Task: estimate the DFT (PBEsol) result for Ga3Al2N4P (R3m) (at 9 GPa).
Answer: volume 12 Å³/atom

Q: What does DFT (PBEsol) give for BeCu₂GeS₄ (#82)?
A: The volume is 17 Å³/atom.

Q: What does r2SCAN meta-GGA give for AgGa₂PSe₂ (#119)?
A: The formation energy is -0.5 eV/atom.

Task: estimate the PBEsol+DMFT result for MnFeCoNi (#119) (at 12 GPa).
Answer: calculated band gap 0.0 eV

Q: What does HSE06 hybrid DFT give for Na₂MgZrSeS₃ (#12) (C2/m order with 50% unlike pairs)?
A: The formation energy is -1.6 eV/atom.

Q: What does HSE06 hybrid DFT give for FeIn₂ (#70) (remark: not the ground state)?
A: The largest spin moment on one atom is 2.942 μB.

Q: What does r2SCAN meta-GGA give for beta-ZrSi (Cmcm) (+1.5% uniaxial strain along [100])?
A: The density of states within about 0.2 eV of the Fermi level is 0.256 states/eV per atom, the mean Fermi velocity is 4.965 10⁵ m/s, the energy relative to the unstrained cell is 2.147 meV/atom and the uniaxial stress, positive in tension is 2.625 GPa.

Q: What does DFT (PBEsol) give for scheelite ScVO₄ (+1% biaxial strain in the (001) plane, other dimensions held)?
A: The energy relative to the unstrained cell is 2.571 meV/atom and the mean in-plane stress, positive in tension is 4.199 GPa.

Q: What does r2SCAN meta-GGA give for NiVO₄ (#13)?
A: The mean distance from the Ni site to its 6 nearest neighbours is 1.925 Å.

Task: estimate the HSE06 hybrid DFT result for Ru₃CoAl₄ (#65).
Answer: density of states within about 0.2 eV of the Fermi level 0.349 states/eV per atom

Q: What does r2SCAN meta-GGA give for Y3TiCo8 (R3m) (at 5 GPa) (remark: doubtful)?
A: The volume is 14 Å³/atom.

Q: What does SevenNet-0+D3(BJ) (machine-learned potential) give for C₇H₄BrNS (#4)?
A: The bulk modulus is 12 GPa.